ThGeO (space group Cmcm), (021) surface by RPBE => non-dissociative NH3 adsorption energy with the RPBE functional -0.69 eV
InNi4Y (space group #216), (100) surface by RPBE => non-dissociative NH3 adsorption energy with the RPBE functional -0.76 eV
GaY4Te3 (space group #13), (10-1) surface by RPBE => non-dissociative NH3 adsorption energy with the RPBE functional -0.76 eV